Q: What does RPBE//rev-vdW-DF2 give for the surface reaction cyclo[C(CHCH)CHCHCHCH](ads) → cyclo[C(CHC)CHCHCHCH](ads) + H(ads) on Mo(110)?
A: The E_a from the adsorbed reactant is 0.62 eV.

Task: estimate the PBE0-D3(BJ) result for the gas-phase reaction Ru(CH2CHCH2)2(cod) → Ru(cyclo[CH2CH2CHCHCH2CHCHCH])(CH2CHCH2) + CH3CHCH2 (cod: 1,5-cyclooctadiene) (remark: the same calculation in ωB97M-V missed its lab check on main-group barriers).
Answer: ΔH‡ at 298 K for one step 240.3 kJ/mol and ΔS‡ at 298 K and 1 bar for one step 8 J/(mol K)